Calculated properties

crystal  space group  system  theory  remark  result  measured
Ni3O14Y4Zr  R-3m, no. 166  temperature: 300  DFT-HSE06  -  κL along the highest-κL direction (BTE, HSE06, 300 K) 3.24 W/(m K); average lattice thermal conductivity without isotope scattering at 300 K from the Boltzmann transport equation using HSE06 3.02 W/(m K); proportion of heat-carrying phonon scattering due to 4-phonon interactions at 300 K (Peierls-Boltzmann equation, HSE06 hybrid functional) 17.8 %; mean free path above which phonons carry half of the heat at 300 K (Boltzmann transport, HSE06) 15.6 nm; HSE06 lattice thermal conductivity in the a direction at 300 K from the phonon BTE 2.90 W/(m K); lattice thermal conductivity along the b axis at 300 K from the Boltzmann transport equation with HSE06 2.90 W/(m K)  -
α-aluminum oxide  R-3c, no. 167  temperature: 300  DFT-HSE06  -  κL along the highest-κL direction (BTE, HSE06, 300 K) 38.58 W/(m K); average lattice thermal conductivity without isotope scattering at 300 K from the Boltzmann transport equation using HSE06 36.33 W/(m K); proportion of heat-carrying phonon scattering due to 4-phonon interactions at 300 K (Peierls-Boltzmann equation, HSE06 hybrid functional) 3.1 %; mean free path above which phonons carry half of the heat at 300 K (Boltzmann transport, HSE06) 50.7 nm; HSE06 lattice thermal conductivity in the a direction at 300 K from the phonon BTE 35.12 W/(m K); lattice thermal conductivity along the b axis at 300 K from the Boltzmann transport equation with HSE06 35.12 W/(m K)  thermal conductivity = 0.3 W/(cm K) (corundum, in the basal plane, 298 K)
Cu2LaO4  C2/m, no. 12  temperature: 300  DFT-HSE06  without scattering by spins, k-mesh untested  κL along the highest-κL direction (BTE, HSE06, 300 K) 15.22 W/(m K); average lattice thermal conductivity without isotope scattering at 300 K from the Boltzmann transport equation using HSE06 8.48 W/(m K); HSE06 lattice thermal conductivity in the a direction at 300 K from the phonon BTE 15.21 W/(m K); lattice thermal conductivity along the b axis at 300 K from the Boltzmann transport equation with HSE06 5.04 W/(m K); c-axis κl at T = 300 K obtained by solving the BTE at the HSE06 level 5.05 W/(m K)  -
CsRbAl6Ge2Sb4  Pm  temperature: 300  DFT-HSE06  k-mesh untested  κL along the highest-κL direction (BTE, HSE06, 300 K) 0.86 W/(m K); average lattice thermal conductivity without isotope scattering at 300 K from the Boltzmann transport equation using HSE06 0.86 W/(m K); HSE06 lattice thermal conductivity in the a direction at 300 K from the phonon BTE 0.84 W/(m K); lattice thermal conductivity along the b axis at 300 K from the Boltzmann transport equation with HSE06 0.85 W/(m K); c-axis κl at T = 300 K obtained by solving the BTE at the HSE06 level 0.86 W/(m K)  -
alpha-tellurium dioxide  P4_12_12, no. 92  -  DFT-HSE06  -  κL along the highest-κL direction (BTE, HSE06, 300 K) 3.26 W/(m K)  -
Zn2AlTaN4  I-42m  temperature: 300  DFT-HSE06  -  κL along the highest-κL direction (BTE, HSE06, 300 K) 45.58 W/(m K); average lattice thermal conductivity without isotope scattering at 300 K from the Boltzmann transport equation using HSE06 45.88 W/(m K); proportion of heat-carrying phonon scattering due to 4-phonon interactions at 300 K (Peierls-Boltzmann equation, HSE06 hybrid functional) 4.0 %; mean free path above which phonons carry half of the heat at 300 K (Boltzmann transport, HSE06) 242.3 nm; HSE06 lattice thermal conductivity in the a direction at 300 K from the phonon BTE 45.58 W/(m K); lattice thermal conductivity along the b axis at 300 K from the Boltzmann transport equation with HSE06 45.58 W/(m K)  -
Ga3LiP4Sn  R3m, no. 160  temperature: 300  DFT-HSE06  -  κL along the highest-κL direction (BTE, HSE06, 300 K) 18.56 W/(m K); average lattice thermal conductivity without isotope scattering at 300 K from the Boltzmann transport equation using HSE06 14.48 W/(m K); proportion of heat-carrying phonon scattering due to 4-phonon interactions at 300 K (Peierls-Boltzmann equation, HSE06 hybrid functional) 11.6 %; mean free path above which phonons carry half of the heat at 300 K (Boltzmann transport, HSE06) 103.8 nm; HSE06 lattice thermal conductivity in the a direction at 300 K from the phonon BTE 18.56 W/(m K); lattice thermal conductivity along the b axis at 300 K from the Boltzmann transport equation with HSE06 18.56 W/(m K)  -
zincblende aluminum nitride  -  temperature: 300  DFT-HSE06  -  κL along the highest-κL direction (BTE, HSE06, 300 K) 313.58 W/(m K); average lattice thermal conductivity without isotope scattering at 300 K from the Boltzmann transport equation using HSE06 313.91 W/(m K); proportion of heat-carrying phonon scattering due to 4-phonon interactions at 300 K (Peierls-Boltzmann equation, HSE06 hybrid functional) 2.0 %; mean free path above which phonons carry half of the heat at 300 K (Boltzmann transport, HSE06) 168.1 nm; HSE06 lattice thermal conductivity in the a direction at 300 K from the phonon BTE 313.58 W/(m K); lattice thermal conductivity along the b axis at 300 K from the Boltzmann transport equation with HSE06 313.58 W/(m K)  AlN (hexagonal, P63mc): thermal conductivity = 285 W/(m K)